DFT results

compound	case	method	remark	result
near-interface V_Al, SiO2 on the polar faces of Al0.25Ga0.75N	3.1 Å deep in Al0.25Ga0.75N, measured from interface 1 (metal-polar (0001) face of Al0.25Ga0.75N against SiO2), 4 N neighbours	TASK	one site in one model; not converged with the cell's size; the same calculation in HSE06 missed its lab check	energy of the -1/-2 transition level relative to the valence-band edge of Al0.25Ga0.75N 1.29 eV
near-interface V_N, Si3N4 on the polar faces of Al0.25Ga0.75N	a-Si3N4, 5.0 Å from interface 1 on metal-polar Al0.25Ga0.75N(0001), site with 3 Si neighbours	TASK	one site in one model; includes a wider rearrangement of the stack; the same calculation in HSE06 missed its lab check	energy of the +1/0 transition level relative to the valence-band edge of Al0.25Ga0.75N 2.25 eV; energy of the 0/-1 transition level relative to the valence-band edge of Al0.25Ga0.75N 3.17 eV